Within LAK ΔSCF on r2SCAN geometries, an O atom (neighbours Ga at 1.86 Å (which has 4 O), Ga at 1.86 Å (4 O), In at 2.17 Å (5 O)) in reduced-density amorphous InGaZnO₄ (ρ = 5.24 g cm⁻³) (pristine structure from quench run 3) (remark: not checked against measurements; a learned potential made the glass) is found to have an O 1s XPS binding energy shift vs. the mean over O atoms in the defect-free film of 0.08 eV.

The Fᵢ–Hᵢ complex in low quartz (O₂Si) (charge 0, atom: O with 1 H at 0.97 Å and 1 Si at 1.65 Å, 1.0 Å from the defect) was studied in PBEsol ΔSCF on r2SCAN geometries (remark: such values missed their lab check), where its O 1s core-level shift relative to the perfect crystal equals 0.52 eV.

Within PBEsol ΔSCF on r2SCAN+rVV10 geometries, an O atom (bonded to C, and to Hf of the surface; accepting an H bond from O) of intact adsorbed hexafluoroacetylacetone (enol) on amorphous HfO2 with 6.7 OH per nm² (coverage 0.84 per nm²) (remark: not checked against measurements; one small patch, and a learned potential made the glass; at best metastable, as a reacted form is lower; a bond of the surface opens) is found to have a core-level O 1s binding-energy shift (relative to O bonded to C in gaseous Hhfac) of -2.29 eV.

Within PBEsol ΔSCF on HSE06 geometries, an O atom (bonded to 2 Si at 1.63 to 1.65 Å with an angle of 153°; 3.2 Å from the defect's centre; 0.9 Å into the amorphous SiO2 from the interface) at an N dangling bond (backed by two Si) with Se in place of the N (charge 0; 2.1 Å into the amorphous SiO2 from the interface) in a stack of nitrided SiO₂ layer on (001)-oriented Si (remark: atoms' shifts narrowly missed their lab check; one small model of the interface) is found to have an O 1s chemical shift from the average binding energy in the bulk-like region of the amorphous SiO₂ in the absence of the defect of -0.71 eV, an initial-state contribution to the O 1s core-level shift relative to the mean line position inside defect-free amorphous SiO₂ of 0.26 eV and a core-hole relaxation contribution to the O 1s chemical shift vs. the defect-free a-SiO₂ interior average of -0.97 eV.